DFT results

θ-Al2O3, aluminum–oxygen divacancy (V_Al–V_O), in its lowest form at each charge by HSE06 (remark: the supercell may bias an open shell's anisotropy; not checked against measurements) -> lowest principal value of the elastic dipole (positive if it expands the crystal) (charge 0) -9.4 eV, middle principal value of the elastic dipole (positive if it expands the crystal) (charge 0) -6.1 eV, highest principal value of the elastic dipole (positive if it expands the crystal) (charge 0) 4.3 eV
θ-CuAl2 (I4/mcm), Au on Cu's site by r2SCAN (remark: not checked against measurements) -> lowest principal value of the elastic dipole (positive if it expands the crystal) 5.7 eV, middle principal value of the elastic dipole (positive if it expands the crystal) 5.7 eV, highest principal value of the elastic dipole (positive if it expands the crystal) 8.0 eV
ZnGaInO4 (P2/m), Li substitutional on Zn, with its cations ordered, in its lowest form at each charge by HSEsol (remark: the supercell may bias an open shell's anisotropy; not checked against measurements) -> lowest principal value of the elastic dipole (positive if it expands the crystal) (charge +1, Fermi level at the valence band top) -0.7 eV, middle principal value of the elastic dipole (positive if it expands the crystal) (charge +1, Fermi level at the valence band top) 1.6 eV, highest principal value of the elastic dipole (positive if it expands the crystal) (charge +1, Fermi level at the valence band top) 4.7 eV
β-Si3N4 (P63/m), Zn on Si's site, in its lowest form at each charge by r2SCAN (remark: the supercell may bias an open shell's anisotropy; not checked against measurements) -> lowest principal value of the elastic dipole (positive if it expands the crystal) (charge -1, Fermi level at the valence band top) 11.1 eV, middle principal value of the elastic dipole (positive if it expands the crystal) (charge -1, Fermi level at the valence band top) 12.3 eV, highest principal value of the elastic dipole (positive if it expands the crystal) (charge -1, Fermi level at the valence band top) 17.9 eV
rutile SnO2 (P42/mnm), F on O's site, in its lowest form at each charge by r2SCAN (remark: not checked against measurements) -> lowest principal value of the elastic dipole (positive if it expands the crystal) (charge +1, Fermi level at the valence band top) -4.9 eV, middle principal value of the elastic dipole (positive if it expands the crystal) (charge +1, Fermi level at the valence band top) 2.3 eV, highest principal value of the elastic dipole (positive if it expands the crystal) (charge +1, Fermi level at the valence band top) 5.9 eV
beta-Ga2O3, O-O pair (O_i–O_i), in its lowest form at each charge by r2SCAN (remark: not checked against measurements) -> lowest principal value of the elastic dipole (positive if it expands the crystal) (charge -2, Fermi level at the valence band top) 8.2 eV, middle principal value of the elastic dipole (positive if it expands the crystal) (charge -2, Fermi level at the valence band top) 19.1 eV, highest principal value of the elastic dipole (positive if it expands the crystal) (charge -2, Fermi level at the valence band top) 26.9 eV
4H-SiC (P63mc), Cl on C's site, in its lowest form at each charge by HSE06 (remark: not checked against measurements) -> lowest principal value of the elastic dipole (positive if it expands the crystal) (charge +3, Fermi level at the valence band top) 5.0 eV, middle principal value of the elastic dipole (positive if it expands the crystal) (charge +3, Fermi level at the valence band top) 19.4 eV, highest principal value of the elastic dipole (positive if it expands the crystal) (charge +3, Fermi level at the valence band top) 19.4 eV
GaN, Ga on the N site, in its lowest form at each charge by HSE06 (remark: not checked against measurements) -> lowest principal value of the elastic dipole (positive if it expands the crystal) (charge -1, Fermi level at the valence band top) 18.5 eV, middle principal value of the elastic dipole (positive if it expands the crystal) (charge -1, Fermi level at the valence band top) 25.7 eV, highest principal value of the elastic dipole (positive if it expands the crystal) (charge -1, Fermi level at the valence band top) 30.0 eV
HfZrO4 (Pc), interstitial In, an ordered alloy, in the lowest form on its migration path by HSE06 (remark: depends on the cell's size; a rival form or path lies close; not checked against measurements) -> lowest principal value of the elastic dipole (positive if it expands the crystal) (charge +3, Fermi level at the valence band top) 26.1 eV, middle principal value of the elastic dipole (positive if it expands the crystal) (charge +3, Fermi level at the valence band top) 31.6 eV, highest principal value of the elastic dipole (positive if it expands the crystal) (charge +3, Fermi level at the valence band top) 50.1 eV
diamond cubic Si (Fd-3m), interstitial F, in its lowest form at each charge by r2SCAN -> lowest principal value of the elastic dipole (positive if it expands the crystal) (charge +1, Fermi level at the valence band top) 4.0 eV, middle principal value of the elastic dipole (positive if it expands the crystal) (charge +1, Fermi level at the valence band top) 4.0 eV, highest principal value of the elastic dipole (positive if it expands the crystal) (charge +1, Fermi level at the valence band top) 16.6 eV
monoclinic HfO2 (P21/c), vanadium substitutional on Hf, in its lowest form at each charge by DD-r2SCAN (remark: the supercell may bias an open shell's anisotropy; not checked against measurements) -> lowest principal value of the elastic dipole (positive if it expands the crystal) (charge 0) -11.9 eV, middle principal value of the elastic dipole (positive if it expands the crystal) (charge 0) -7.9 eV, highest principal value of the elastic dipole (positive if it expands the crystal) (charge 0) -5.5 eV
MgO (Fm-3m), F on O's site next to interstitial H, in its lowest form at each charge by HSE06 (remark: not checked against measurements) -> lowest principal value of the elastic dipole (positive if it expands the crystal) (charge 0) 8.4 eV, middle principal value of the elastic dipole (positive if it expands the crystal) (charge 0) 8.4 eV, highest principal value of the elastic dipole (positive if it expands the crystal) (charge 0) 18.3 eV
monoclinic ZrO2, Al-H pair (Al_Zr–H_i), in its lowest form at each charge by DD-r2SCAN (remark: not checked against measurements) -> lowest principal value of the elastic dipole (positive if it expands the crystal) (charge -2, Fermi level at the valence band top) -12.7 eV, middle principal value of the elastic dipole (positive if it expands the crystal) (charge -2, Fermi level at the valence band top) 0.1 eV, highest principal value of the elastic dipole (positive if it expands the crystal) (charge -2, Fermi level at the valence band top) 5.7 eV
bixbyite In2O3 (Ia-3), N-H pair (N_O–H_i), in its lowest form at each charge by HSE06 (remark: the pair may not be bound; the supercell may bias an open shell's anisotropy; not checked against measurements) -> lowest principal value of the elastic dipole (positive if it expands the crystal) (charge +3, Fermi level at the valence band top) 10.0 eV, middle principal value of the elastic dipole (positive if it expands the crystal) (charge +3, Fermi level at the valence band top) 14.9 eV, highest principal value of the elastic dipole (positive if it expands the crystal) (charge +3, Fermi level at the valence band top) 19.7 eV
α-MoSi2, Pt substitutional on Mo by PBEsol (remark: not checked against measurements) -> lowest principal value of the elastic dipole (positive if it expands the crystal) -0.5 eV, middle principal value of the elastic dipole (positive if it expands the crystal) 4.9 eV, highest principal value of the elastic dipole (positive if it expands the crystal) 4.9 eV
alpha-quartz GeO2 (P3121), vacancy of Ge next to interstitial H, in its lowest form at each charge by HSE06 (remark: the supercell may bias an open shell's anisotropy; not checked against measurements) -> lowest principal value of the elastic dipole (positive if it expands the crystal) (charge 0) -11.2 eV, middle principal value of the elastic dipole (positive if it expands the crystal) (charge 0) -1.4 eV, highest principal value of the elastic dipole (positive if it expands the crystal) (charge 0) 7.3 eV